First-principles data

With HSE06+D3(BJ), we obtain for ordered Hf0.5Ti0.5S2 [C2/m] a calculated E_g of 1.1 eV. Calculations on HgMg2S3 [P3m1] with vdW-DF yield a formation enthalpy of -1.3 eV/atom. With HSE12, we obtain for Ag3Ir3Ru2 [Pmm2] a N(E) within ~0.2 eV of E_F of 0.756 states/eV per atom. With MACE-MPA-0 (machine-learned potential), we obtain for Al3CoTi2 [Cmmm] an average volume per atom of 15 A^3/atom. With HSE06+D3, we obtain for C22H10Cl4N2 [P-1] (at a pressure of 1.5 GPa) a maximum distance from C to its first-shell neighbors of 1.431 angstrom and a dilatation ΔV/V of -10.49 %. Calculations on Bi2HgHf6 [P-62m] with rev-vdW-DF2 (remark: doubtful: it includes the strain energy of another functional's geometry) yield a formation enthalpy of -0.1 eV/atom. Calculations on Cs2NaP [P63/mmc] with LDA (remark: doubtful: it relaxed to a cell whose proportions differ from the given one's by over 8%) yield an elastic Debye temperature θ_D of 158.7 K. Calculations on CH7N7O4 [Pc] (+1.2% (001) biaxial strain) with LDA (remark: doubtful) yield a hole effective mass m_h* harmonically averaged over directions of 4.808 m_0. With PBEsol, we obtain for In2Al5As6Bi [R3m] a N(E) within ~0.4 eV of E_F of 0.130 states/eV per atom. With PBEsol, we obtain for W4Ta3 [I4/mmm] an average volume per atom of 16 A^3/atom. With rVV10, we obtain for C2H7N3O2 [P-1] a formation enthalpy of -0.3 eV/atom. With r2SCAN, we obtain for ZnCa2Te3 [Immm] an electron band mass of 0.86 m_0. Calculations on NbRb3O8 [I-42m] with HSE06 yield an elastic constant C33 of 35.84 GPa, an elastic constant C44 of 10.27 GPa, a Poisson's ratio from the Hill-averaged bulk and shear moduli of 0.302, an aggregate compressional wave velocity V_P of 3.489 km s⁻¹, a transverse wave speed c_T in a polycrystalline solid of 1.859 km s⁻¹ and an elastic Debye temperature θ_D of 239.2 K. With HSE06, we obtain for magnesium orthogermanate [I4/mmm] a calculated E_g of 4.4 eV. Experimentally, Mg2GeO4 (spinel, Fd-3m) has an optical gap of 5.1 eV (film, spectroscopic ellipsometry). With r2SCAN, we obtain for BeNaKGeCl6 [R3] (-1% (0001) biaxial strain) a calculated E_g of 4.6 eV. Calculations on Pt4HfSe7Te3 [P3m1] (in the HfSn4Se7Te3 lattice) with OFR2 yield a calculated E_g of 0.0 eV. With r2SCAN, we obtain for Y6AsP4Bi [C2/m] (-0.8% [001] uniaxial strain) an average volume per atom of 24 A^3/atom. Calculations on krypton [Fm-3m] with HSE06+D3 yield a Poisson's ratio from the Hill-averaged bulk and shear moduli of 0.274. With HSE06, we obtain for VCrRbCl6 [P-31c] (+1.5% (0001) biaxial strain) an average volume per atom of 29 A^3/atom. With DD-r2SCANH, we obtain for C8H6I4 [P-1] (at a pressure of 4.5 GPa) a calculated E_g of 3.3 eV. With HSE06+D3, we obtain for C22H24S2 [P-1] (at a pressure of 3 GPa) (remark: doubtful) a hole effective mass m_h* harmonically averaged over directions of 1.844 m_0. With PET-OMat-S (machine-learned potential), we obtain for B20 cobalt monogermanide [P213] (-0.75% (111) biaxial strain) an E_strained − E_unstrained of 1.315 meV per atom and an average in-plane stress (σ_xx + σ_yy)/2 (tensile > 0) of -2.251 GPa. Calculations on NbTiN [P4/nmm] with HSE06 yield a N(E) within ~0.2 eV of E_F of 0.319 states/eV per atom, a shear modulus (VRH average) of 102.1 GPa, an isotropic Young's modulus in the Voigt–Reuss–Hill (VRH) scheme of 268.5 GPa, an elastic constant C11 of 412.8 GPa, an elastic constant C12 of 175.9 GPa and an elastic constant C13 of 148.2 GPa. Calculations on Sc2Y5LaO12 [P1] (at a pressure of 9 GPa) with PBEsol yield a median optical transition energy of 8.773 eV. Calculations on CsNa2Bi [R-3m] with PET-OMat-S (machine-learned potential) yield an average volume per atom of 43 A^3/atom. Calculations on wurtzite MgTe [P63mc] with WC yield a hole effective mass m_h* harmonically averaged over directions of 0.444 m_0. With SCAN+rVV10, we obtain for MoMn2B4 [Immm] a magnetic moment per atom of 0.6 Bohr magnetons per atom. Calculations on ZnPbSTe [I-4m2] with HSE06 yield a calculated E_g of 0.3 eV. Calculations on Zn2MgBa [R3m] (+2% axial strain along [0001] at fixed cross-section) with r2SCAN yield a mean NN distance of 2.886 angstrom, a smallest first-neighbour distance of zinc of 2.599 angstrom and a maximum distance from Zn to its first-shell neighbors of 2.798 angstrom. Calculations on MgLaIrGe2 [C2] with optPBE-vdW (remark: doubtful: it includes the strain energy of another functional's geometry) yield a formation enthalpy of -0.6 eV/atom. With PET-MAD-S 1.6 (machine-learned potential), we obtain for Cd2ZnBe2SSe4 [Cm] (ordered Cm structure with 67% unlike-atom pairs) an average volume per atom of 22 A^3/atom. Calculations on TiGe2 [I4/mmm] with WC yield a formation enthalpy of -0.3 eV/atom.